Computed values

| Formula | System | Functional | Remark | Free-surface segregation energy from a substitutional site in bulk Al3Sc (negative if bound) (antisite atom on the TaN fracture surface) [eV] |
|---|---|---|---|---|
| Sc-site Al at the commensurate Al3Sc(111)/TaN(0001) heterointerface, with TaN in the WC structure type and N-terminated | antisite coverage of 1 per 0.87 nm², lattice matching 1:4 (surface cells), θ = 0°, ε(TaN) = -1.6%, -1.6% | r²SCAN | not checked against measurements; an idealized interface, with no sites tried inside the TaN; the conductor would break within itself first; the fracture surfaces are metastable | -2.41 |